Computed values

r2SCAN with half a core hole gives an O atom (neighbours In at 2.03 Å (which has 5 O), In at 2.06 Å (5 O), In at 2.12 Å (5 O)) in amorphous In-Zn-O with In:Zn = 5:1 (pristine structure from quench run 5, 1 eV line broadening, absolute energy scale set by the measured peak of ZnO) (remark: not checked against measurements; a learned potential made the glass) an oxygen K-edge photoabsorption cross section at peak 1 of 3 of 1.20 Mb, an O K-edge absorption cross section at the 2nd of 3 peaks of 0.93 Mb and a peak absorption cross section σ<sub>peak</sub> at the oxygen K edge (3rd peak out of 3) of 0.49 Mb.
LAK on r2SCAN geometries gives an H atom (of a hydroxyl; nearest O at 0.976 and 2.65 Å; its O has Ga at 2.01 Å (which has 5 O), Zn at 2.02 Å (5 O), Ga at 2.21 Å (5 O); H at 1.83 Å) at two interstitial H from a split H2 (charge 0; as one H on metal and a hydroxyl; the metals nearest to either H are Zn at 1.6 Å, Ga at 2.4 Å, Zn at 2.5 Å, Ga at 2.6 Å and Zn at 2.7 Å) in InGaZnO<sub>4</sub> in a low-density amorphous state at 5.53 g/cm³ (remark: such values missed their lab check, which had only other elements; a learned potential made the glass) a ²H NMR quadrupolar coupling parameter C_Q of 0.267 MHz and an electric field gradient asymmetry parameter of 0.02.
HISS gives P on Si's site with added H near the interface of HfO2/SiO2 on Si(001) (top interface SiO<sub>2</sub>/Si(001), no. 1, 2.1 Å on the Si side) (remark: one site in one model; includes a wider rearrangement of the stack; not checked against measurements) a binding energy of H relative to a free H atom (positive if bound), charge state +1 before and after binding of 0.86 eV, a binding energy of H relative to a free H atom (positive if bound), charge state 0 before and after binding of 3.11 eV, a BE relative to gas-phase atomic H (E<sub>F</sub> − E<sub>V</sub> = 0 in Si, positive = favorable binding) of 2.35 eV, a binding energy relative to an isolated H atom with the Fermi level at Si midgap (positive = bound) of 3.06 eV and an E<sub>bind</sub> (isolated H atom reference, E<sub>F</sub> = E<sub>CBM</sub>(Si), > 0 if bound) of 3.11 eV.
ωB97M-V/C-PCM//B3LYP-D4 with no outer waters and a literature proton hydration energy gives the aqueous equilibrium [Fe(C2H7NO)(H2O)4]²⁺ ⇌ [Fe(C2H7NO)(OH)(H2O)2]⁺ + H2O + H⁺ (ligand, in any protonation state: ethanolamine) (remark: the same calculation in ωB97M-V/SMD missed its lab check) a pKa value at 25 °C of 6.6.
r2SCAN ΔSCF on r2SCAN+rVV10 geometries predicts that an F atom (bonded to Cl; F-Cl 1.70 Å) of intact adsorbed ClF3 on F-terminated amorphous HfO<sub>2</sub> (6.7 F nm⁻²) (coverage 0.84 × 10¹⁴ cm⁻²) (remark: not checked against measurements; one small patch, and a learned potential made the glass; the surface is metastable, as it has a lower form; partly dissociated, with a bond stretched by over 18%; at best metastable, as a reacted form is lower; less sure, as electrons probably drifted into a level that the hole pulls down) has a F 1s XPS chemical shift with respect to the F atom of gas-phase ClF<sub>3</sub> that is bound to Cl and lies 1.61 Å from its non-hydrogen neighbour of -4.32 eV and a final-state (screening) part of the F 1s shift (relative to F bonded to Cl in gaseous ClF3, 1.61 Å from its heavy neighbour) of -2.50 eV.
PBEsol at r2SCAN's lattice gives the sulfur–manganese complex (SN–MnGa) in wurtzite GaN in No. 186 (charge +1, Cs symmetry, local vibrational mode: the 3rd highest of 3, in a phonon gap) (remark: its lab check passed, but had no case like this) a harmonic frequency of 357 cm⁻¹.
rev-vdW-DF2 predicts that the reaction Si2H6* → 2 SiH3* on Si-terminated MnP-type RhSi(011) (axes b < a < c) precovered with 8.8 Cl per nm² (1.58 nm² cell) (remark: not checked against measurements; an adsorbed state may be short-lived) has a reaction energy with each species adsorbed separately of -1.59 eV.
r2SCAN gives an H atom (neighbours Ga at 1.66 Å (which has 4 O), Zn at 1.68 Å (3 O); nearest O at 2.56 and 2.59 Å) at interstitial H (charge -1; as H on metal; nearest metals Ga at 1.7 Å, Zn at 1.7 Å, Ga at 2.6 Å, Zn at 2.9 Å and Zn at 3.3 Å) in amorphous Ga-Zn oxide (Ga:Zn = 1:2) (remark: such values missed their lab check, which had only other elements; a learned potential made the glass; usually not the lowest form at this charge) a ²H NMR quadrupolar coupling parameter C_Q of 0.075 MHz and an electric field gradient asymmetry parameter of 0.38.
PBEsol gives an isolated Ag adatom on Ir(110) an energy change when the adatom swaps with a surface atom of 0.813 eV.
DD-PBE0 on HSE06 geometries gives the platinum–gallium complex (PtSi–GaSi) in diamond cubic Si in No. 227 (charge 0, spin 1/2, about Cs symmetry, nucleus: Pt with 3 Si at 2.33 to 2.35 Å and 1 Ga at 2.50 Å, part of the defect and with the most spin) (remark: transition-metal guests' couplings missed their lab check; the orbital term is left out, and may be large) a ¹⁹⁵Pt dipolar hyperfine constant A<sub>dip</sub> (A<sub>∥</sub> = A<sub>iso</sub> + 2A_dip) of 243 MHz.
r2SCAN+rVV10 predicts that single Cs atom on free-standing monolayer 1H-WS<sub>2</sub> with a V_WS6 vacancy complex (one W and its six S neighbours missing) (remark: this method missed its lab check; the empty opening is metastable) has a binding energy at the most stable site, relative to the free atom (positive = bound) of 3.77 eV, a relative energy of the permeation transition state (reference: isolated atom) of -1.90 eV, a ΔE at the most stable site vs. bulk Cs of -2.99 eV, a formation energy of the pass-through transition state, referenced to bulk Cs of -1.12 eV, an energy relative to an adatom on the pristine sheet at its deepest site of -2.08 eV and a transition-state energy for passing through the sheet, relative to an adatom on the pristine sheet of -0.20 eV.
r2SCAN on HSE06 geometries predicts that an iridium substitutional on silicon (IrSi) in 4H-SiC (4H polytype, charge -1, spin 1, on the hexagonal site of Si, about Cs symmetry, nucleus: Si with 4 C at 1.85 to 1.90 Å, 3.11 Å from the atom with the most spin, mean of 2 alike) (remark: the ground state is unsure) has a Voronoi spin population of the atom of 0.040 electrons.